Simulation summary

Compound	Symmetry	Case	Functional	Remark	Result
monoclinic Ga2O3	-	Mg_Ga-Cl_O associate, charge-state-specific ground-state geometry	DD-r2SCAN	not checked against measurements	relaxation volume (charge +1, Fermi level at the valence band top) 13.4 Å³; relaxation volume (charge +1, Fermi level at the conduction band bottom) 20.6 Å³
bare AlN(10-10) surface	-	neutral Y atom on Al's site, 1.23 nm² supercell	RPBE//r2SCAN+rVV10	r2SCAN+rVV10 missed its lab check	segregation energy from the sixth atomic layer to the top atomic layer (negative if favourable) -2.36 eV; segregation energy from the sixth atomic layer to the second atomic layer (negative if favourable) -0.44 eV; segregation energy from the sixth atomic layer to the fourth atomic layer (negative if favourable) -0.07 eV
hexagonal La2O3	#164	C_O defect, net magnetization 1 μB (q = +1), 2 μB (q = 0), metastable geometry for q = +1	HISS	one charge is never the lowest (negative U); a lower electronic state was found	mass-weighted displacement ΔQ between the charge states (+1/0) 2.67 amu^½ Å; largest displacement of an atom between the charge states (+1/0) 0.11 Å
gas-phase silylation Mo((CH3)3CN)2Cl2 + SiH4 → Mo((CH3)3CN)2(SiH3)Cl + HCl	-	-	r2SCAN-D4//ωB97X-D3(BJ)	not checked against measurements	reaction enthalpy at 298 K 107.1 kJ/mol
amorphous In-Ga oxide (In:Ga = 1:5)	-	O vacancy holding one H (charge +1)	DFT (r2SCAN)	not checked against measurements; a learned potential made the glass; with the core hole its sign may differ; some sites aren't minima in HSE06; some sites include a lasting rearrangement of the glass	scatter (1σ) of the initial-state O 1s binding-energy shift (among 24 sites, each averaged over the O within 4 Å of the defect, relative to the same atoms without it) 0.12 eV
Pd at the Σ5 (001) twist grain boundary in fcc Rh	-	most stable site, one solute atom per 0.72 nm²	DFT (r2SCAN)	-	shortest Pd-Rh distance from the solute 2.75 Å; Bader charge of the Pd solute -0.09 e; Voronoi volume of the Pd solute 15.6 Å³
2H-MoTe2 (P63/mmc) with C on 2.08% of the Te sites (5.4×10²⁰ cm⁻³)	-	bulk layered crystal, periodic array of neutral dopants, at the undoped r2SCAN+rVV10 lattice, no spin-orbit coupling	TASK on r2SCAN+rVV10 geometries	not checked against measurements	shift on doping of the lowest level into which the conduction band edge splits -0.322 eV; spectral weight of the lowest level into which the conduction band edge splits 16 %; shift on doping of the second-lowest level into which the conduction band edge splits 0.004 eV; spectral weight of the second-lowest level into which the conduction band edge splits 10 %; shift on doping of the third-lowest level into which the conduction band edge splits 0.069 eV; spectral weight of the third-lowest level into which the conduction band edge splits 58 %
a single Cl adatom on monolayer MoTe2	-	-	transition-state theory on rev-vdW-DF2 with r2SCAN+rVV10's prefactor	the same calculation in r2SCAN+rVV10 missed its lab check on barriers; only a scale, as the barrier is under 3 kT	rate per path of hopping in the easiest direction (25 °C) 7.6e+11 s⁻¹; rate per path of hopping in the easiest direction (100 °C) 9.1e+11 s⁻¹; rate per path of hopping in the easiest direction (250 °C) 1.1e+12 s⁻¹; rate per path of hopping in the easiest direction (400 °C) 1.3e+12 s⁻¹
CoSi2	#225	diffusion of interstitial antimony	optB86b-vdW on r2SCAN geometries	not checked against measurements; a lower, disordered structure isn't counted	migration barrier (in all three dimensions) 2.11 eV; solution energy at the highest saddle (against bulk Sb) 5.83 eV
reaction ScBr3* + SiH3* → ScBr2* + SiH3Br* on Sc/Si-terminated ScSi(010) (axes c < a < b)	-	-	rev-vdW-DF2	this method puts whole depositions too far uphill	reaction energy (each species adsorbed separately) 1.76 eV
heavily carbon-doped AlAs (F-43m, 1.4×10²¹ dopant atoms/cm³ on 6.25% of the arsenic sites)	-	periodically doped with neutral impurities, r2SCAN cell parameters from before doping, excluding SOC	TASK on r2SCAN geometries	not checked against measurements	number of free holes per dopant 1
the aqueous cleavage of the Si-H bond of Si(OSiH3)2(SiH3)-H (a cluster model of silicon's native oxide) by water (helped by NH3)	-	3 further explicit waters, etchant at 1 mol/L, associative path	LC-ωPBE-D3(BJ)/SMD//B3LYP-D4	this method missed its lab check	Gibbs energy barrier at 25 °C (largest rise from the reactants or any minimum reached first) 63.1 kJ/mol; log10 of the Eyring rate per bond in s⁻¹ (25 °C, 1 mol/L of etchant) 1.7
reaction [Ag(C2HO4)(H2O)2](aq) ⇌ [Ag(C2O4)(H2O)2]⁻(aq) + H⁺(aq)	-	ligand, in any protonation state: oxalate	DLPNO-CCSD(T)/CBS//B3LYP-D4 plus ωB97M-V/SMD solvation with no outer waters and a literature proton hydration energy	the same calculation in ωB97M-V/SMD missed its lab check; the method's mean absolute error on like measurements is 4.4 log units	pKa at 25 °C 5.5
Si0.5Ge0.5(100) with OH bonded to each dimer's Si and H bonded to its Ge, alternating from side to side along the dimer row	-	band of the Si-O stretch of OH bonded to Si (mixed with the bend of OH bonded to Si; motion of the slab's own bonds; the lower in wavenumber of 2 such; 3 modes per cell) at the reacting site before the step O-H* + SiMe3(NMe2) → O-SiMe3* + HNMe2, 1.2 nm² surface cell	DFT-PBEsol	not checked against measurements; one random arrangement of the alloy; rough, from few k-points	infrared intensity (per cell, summed over both in-plane directions) 410 km/mol
a free-standing (001) film of 6 cation layers cut from polar orthorhombic (Pca21) HfO2	-	polar axis c, 1×2 cell, with 2 × (OH⁻ added on the positive face and H⁺ added on the negative face), doped with 1 Be for Hf and 1 O vacancy per 52 Å² cell, dopants in the middle layers	PBEsol on r2SCAN+rVV10 geometries	not checked against measurements; includes a rearrangement of a face	solution energy (taking up wurtzite BeO and giving off monoclinic HfO2) 1.228 eV per Be
a CuInP2S6-type monolayer of CuBiP2S6 in its polar form	-	the polar form is taken with its dipole pointing up, in an applied vertical field D/ε0, positive upward, atoms held fixed	DFT-PBEsol	not checked against measurements	calculated band gap at 2 V/nm 2.032 eV
an extra Mo atom in amorphous As2Se3	-	charge +5, Fermi level at mid-gap, mean over cells' lowest sites	DFT (r2SCAN)	not checked against measurements; a learned potential made the glass; the guest binds to a flaw of the glass in some cells	solution energy (against bulk Mo) 3.76 eV; solution energy (against a free Mo atom) -1.86 eV
clean (111) surface of iridium	-	band of the bend of CH bonded to two C, Ir and Pt (mixed with the C-C stretch of CH bonded to two C and Pt; C-C stretch of CH2 bonded to C and Ir; the 3rd highest in wavenumber of 5 such; one mode per cell) at the reacting site after the step Pt(MeCp)Me3 → C9H15Pt* + H* (Pt(MeCp)Me3 dissociates at a C-H bond of the ring's methyl), 1.0 nm² surface cell	rev-vdW-DF2	such values missed their lab check in r2SCAN+rVV10; the product may have lower forms	harmonic wavenumber 1169 cm-1
fluorite CaF2	-	O_F-O_F associate, charge-state-specific ground-state geometry	hybrid DFT (HSE06)	not checked against measurements	change in formation energy at a hydrostatic volume change of -1.5% (charge 0) 25 meV; change in formation energy at a hydrostatic volume change of +1.5% (charge 0) -32 meV; change in formation energy at -2% biaxial strain in the (001) plane in the most favourable orientation (charge 0) -70 meV; change in formation energy at +2% biaxial strain in the (001) plane in the most favourable orientation (charge 0) -251 meV; change in formation energy at -1% strain under uniaxial stress along [110] in the most favourable orientation (charge 0) -6 meV; change in formation energy at +1% strain under uniaxial stress along [110] in the most favourable orientation (charge 0) -64 meV
gas-phase dissociative ionization e⁻ + NiMe2(tmeda) → NiMe(tmeda)⁺ + CH3 + 2 e⁻	-	tmeda: tetramethylethylenediamine	PBE0-D3(BJ)//ωB97X-D3(BJ)	not checked against measurements	thermochemical threshold energy at 0 K 7.05 eV
a single Pt adatom at an A step (with a square microfacet) of Ag(111)	-	-	DFT-PBEsol	the same calculation in r2SCAN+rVV10 missed its lab check on metal adatoms; the adatom is metastable, as it's lower once it enters or rearranges the surface	adsorption energy at the step's foot, from the free atom (negative if bound) -5.355 eV
HfO2(-111) (monoclinic, hydroxylated, terminal OH 2.3/nm², bridging OH 2.3/nm²)	-	band of the O-H stretch of hydrogen-bonded OH bonded to two Hf (3 modes per cell) at the reacting site before the step O-H* + TiCl4 → O-TiCl3* + HCl, 1.3 nm² surface cell	r2SCAN+rVV10	such values missed their lab check in r2SCAN+rVV10; rough for a hydrogen-bonded group	anharmonic wavenumber (Morse estimate) 2809 cm-1
clean Ge(100)-p(2×2) with buckled dimers	-	C atom (in C2H5; bonded to 3 H and C) of reacted AlEt3 (split into C4H10Al (on Ge) and C2H5 (on Ge)), adsorbed at a surface density of 0.78 × 10¹⁴ per cm²	r2SCAN on r2SCAN+rVV10 geometries	other products may be lower	Bader charge of C (ground state) 0.13 e; Bader charge of C (with the core hole, counting its charge) -1.11 e; adsorbate's gain of Bader electrons with the core hole (which overstates the charge transfer) 0.22
wet-etch step in which aqueous OH⁻ breaks the Ge-O bond of the SiGe oxide model Ge(OH)F2-OSiH3	-	3 extra explicit H2O, [etchant] = 1 M, associative pathway	r2SCAN-D4/SMD//B3LYP-D4	this method missed its lab check	Gibbs energy of the reactant complex relative to the separated reactants (25 °C) -31.6 kJ/mol; Gibbs energy of the first transition state relative to the separated reactants (Ge-O forms, 25 °C) -19.4 kJ/mol; Gibbs energy of the first intermediate relative to the separated reactants (adduct, 25 °C) -32.9 kJ/mol; Gibbs energy of the second transition state relative to the separated reactants (2 H transfers, 25 °C) -31.3 kJ/mol; Gibbs energy of the second intermediate relative to the separated reactants (adduct, 25 °C) -97.7 kJ/mol; Gibbs energy of the third transition state relative to the separated reactants (Ge-O forms, 25 °C) -72.1 kJ/mol